DFT results

When a neutral Y vacancy (11-fold site) in Y6NiSb2 (P-62m) (27-atom cell) is calculated with DFT (r2SCAN), the electronic DOS in a window of about ±0.4 eV centered on the Fermi energy is 0.674 states/eV per atom, the spin polarization ratio near the Fermi energy is 25.42 % and the highest spin magnetic moment among all atomic sites is 0.509 μ_B.

When iron on the arsenic site in Cu3AsS4 (P-43m) (1 out of 4) is calculated with hybrid DFT (HSE06), the electronic DOS in a window of about ±0.4 eV centered on the Fermi energy is 0.301 states/eV per atom, the spin polarization ratio near the Fermi energy is 39.16 %, the total spin magnetic moment of the cell is 3.013 μ_B and the highest spin magnetic moment among all atomic sites is 3.778 μ_B.

We ran AM05 on beta-molybdenum digermanide and found that its electronic DOS in a window of about ±0.4 eV centered on the Fermi energy is 0.250 states/eV per atom.

When a neutral C interstitial in PdCu5Zn6 (Cmmm) (36-atom cell) is calculated with DFT (r2SCAN), the electronic DOS in a window of about ±0.4 eV centered on the Fermi energy is 0.262 states/eV per atom.

We ran rVV10 on Ti6PdIn (Pm-3) and found that its electronic DOS in a window of about ±0.4 eV centered on the Fermi energy is 1.381 states/eV per atom.

We ran optB86b-vdW on iron monostannide (FeSn) (Cmmm) and found that its electronic DOS in a window of about ±0.4 eV centered on the Fermi energy is 0.956 states/eV per atom, its spin polarization ratio near the Fermi energy is -39.48 % and its highest spin magnetic moment among all atomic sites is 1.722 μ_B. In experiments on FeSn (hexagonal, P6/mmm), the ordered moment is 1.5 μB (for Fe, neutron diffraction).

We ran HISS on niobium on the magnesium site in AlB2-type magnesium diboride (P6/mmm) (1 out of 8) and found that its electronic DOS in a window of about ±0.4 eV centered on the Fermi energy is 0.179 states/eV per atom.

We ran hybrid DFT (HSE06) on a neutral Ni vacancy (next to 3 Ge and 3 Ni) in Sr2Ni4GeSi (P-3m1) (32-atom cell) and found that its electronic DOS in a window of about ±0.4 eV centered on the Fermi energy is 0.414 states/eV per atom.

When CdSn4Te5 (I4/m) is calculated with revTPSS (remark: doubtful), the electronic DOS in a window of about ±0.4 eV centered on the Fermi energy is 0.158 states/eV per atom.

We ran optB88-vdW on HfMoZr2Se8 (C2/m) and found that its electronic DOS in a window of about ±0.4 eV centered on the Fermi energy is 0.496 states/eV per atom.

When Sc4As3S (Cmmm) is calculated with DFT (r2SCAN), the electronic DOS in a window of about ±0.4 eV centered on the Fermi energy is 0.260 states/eV per atom.

When Cu substituting for Ni in FeNiAl2 (P4/mmm) (1 in 8) is calculated with HISS, the electronic DOS in a window of about ±0.4 eV centered on the Fermi energy is 0.203 states/eV per atom.

When MgZr5In6 (P-1) is calculated with MVS, the electronic DOS in a window of about ±0.4 eV centered on the Fermi energy is 0.546 states/eV per atom.

We ran HSE12s on Ba3Pd2Zn4 (C2/m) and found that its electronic DOS in a window of about ±0.4 eV centered on the Fermi energy is 0.556 states/eV per atom.

We ran hybrid DFT (HSE06) on Pb substituting for W in WRh3 (P63/mmc) (1 in 6) and found that its electronic DOS in a window of about ±0.4 eV centered on the Fermi energy is 0.530 states/eV per atom.

When hafnium on the zirconium site in Zr2Ir3PtSi4 (C222) (1 out of 6) is calculated with hybrid DFT (HSE06), the electronic DOS in a window of about ±0.4 eV centered on the Fermi energy is 0.268 states/eV per atom.

We ran r2SCAN+D3(BJ) on Al substituting for Mg in Mg2Sc2Ir4B (I4/mmm) (1 in 8) and found that its electronic DOS in a window of about ±0.4 eV centered on the Fermi energy is 0.267 states/eV per atom.

When HfRhAs (Pnma) is calculated with DFT-PBEsol (remark: doubtful), the electronic DOS in a window of about ±0.4 eV centered on the Fermi energy is 0.252 states/eV per atom.

When Nb6W (C2/m) is calculated with DFT-PBEsol, the electronic DOS in a window of about ±0.4 eV centered on the Fermi energy is 1.204 states/eV per atom.

When Cs2TaI6 (Fm-3m) is calculated with DFT-PBEsol, the electronic DOS in a window of about ±0.4 eV centered on the Fermi energy is 0.707 states/eV per atom.

When Ba2Mg4AgAuSi2 (Amm2) is calculated with HSEsol, the electronic DOS in a window of about ±0.4 eV centered on the Fermi energy is 0.358 states/eV per atom.

When antimony on the phosphorus site in a sheet of AgP2VS6 (1 out of 4) is calculated with DFT-PBEsol (remark: not the ground state), the electronic DOS in a window of about ±0.4 eV centered on the Fermi energy is 0.280 states/eV per atom, the spin polarization ratio near the Fermi energy is 62.56 %, the total spin magnetic moment of the cell is 3.999 μ_B and the highest spin magnetic moment among all atomic sites is 1.638 μ_B.

We ran r2SCAN+SOC on selenium on the nitrogen site (site 1 of 3) in TaW4N5 (P-6m2) (1 out of 20) (remark: doubtful: the cells may differ in a second way, such as a distortion that only some of them made, so their differences needn't come from the stated change) and found that its electronic DOS in a window of about ±0.4 eV centered on the Fermi energy is 0.384 states/eV per atom.

We ran hybrid DFT (HSE06) on a neutral interstitial boron atom in Ag5Al3 (P-4m2) (periodic cell with 32 atoms) and found that its electronic DOS in a window of about ±0.4 eV centered on the Fermi energy is 0.235 states/eV per atom.